Simulation summary

* BAl5N4P2 (P3m1): MS1 (remark: doubtful: it includes the strain energy of another functional's geometry) formation enthalpy -1.0 eV atom⁻¹
* ZnSiPAs (I212121): DFT-PBEsol (remark: doubtful) static relative permittivity 13
* WTeCl4 (P-1): HSE06+D3(BJ) calculated Eg^dir 1.490 eV, directionally averaged hole effective mass (harmonic mean) 1.279 m_0, G_VRH 7.17 GPa, Young's modulus (Voigt–Reuss–Hill average) 18.16 GPa, Poisson's ratio νH in the Hill approximation 0.267
* ordered Sn0.6Si0.3Ge0.1 (R3m), [11-20] axis strained uniaxially by +0.5%: MACE-MPA-0 (machine-learned potential) minimum optical phonon frequency ω_min at the Γ point (imaginary modes negative) 25.55 1/cm